Simulation summary

We ran r2SCAN on HSE06 geometries on C on Si's site next to interstitial Cr in diamond cubic Si (Fd-3m) (charge 0, spin 2, about Cs symmetry, nucleus: Cr with 1 C at 2.08 Å and 8 Si at 2.39 to 2.95 Å, part of the defect and with the most spin) (remark: transition-metal guests' couplings missed their lab check; the orbital term is left out, and may be large; in a test radical the isotropic part was over 25% off the all-electron value) and found that its isotropic component of the chromium-53 hyperfine tensor is -1.28 MHz and its anisotropic hyperfine constant b of ⁵³Cr (A∥ = a + 2b) is -2.54 MHz.

We ran DFT-HSE06 on Cr on Si's site in 4H-SiC (P63mc) (4H polytype, charge -1, spin 3/2, on the quasi-cubic site of Si, about Cs symmetry, nucleus: Cr with 4 C at 2.00 to 2.03 Å, part of the defect and with the most spin) (remark: transition-metal guests' couplings missed their lab check; the orbital term is left out, and may be large) and found that its isotropic component of the chromium-53 hyperfine tensor is 16.3 MHz and its anisotropic hyperfine constant b of ⁵³Cr (A∥ = a + 2b) is -4.74 MHz.

When a Cr_Ga center in indium gallium zinc oxide (InGaZnO4) (P2/m) (Ga and Zn ordered in rows, charge +2, spin 1/2, about Cs symmetry, nucleus: Cr with 5 O at 1.63 to 2.15 Å, part of the defect and with the most spin) is calculated with DFT-HSE06 (remark: transition-metal guests' couplings missed their lab check; the orbital term is left out, and may be large), the isotropic component of the chromium-53 hyperfine tensor is 25.3 MHz and the anisotropic hyperfine constant b of ⁵³Cr (A∥ = a + 2b) is 27.0 MHz.

When a Cr_Si center in alpha-quartz silicon dioxide (P3_221) (charge -1, spin 3/2, about C2 symmetry, nucleus: Cr with 4 O at 1.83 to 1.85 Å, part of the defect and with the most spin) is calculated with r2SCAN on HSE06 geometries (remark: transition-metal guests' couplings missed their lab check; the orbital term is left out, and may be large; in a test radical the isotropic part was over 25% off the all-electron value), the isotropic component of the chromium-53 hyperfine tensor is 24.4 MHz and the anisotropic hyperfine constant b of ⁵³Cr (A∥ = a + 2b) is 3.72 MHz.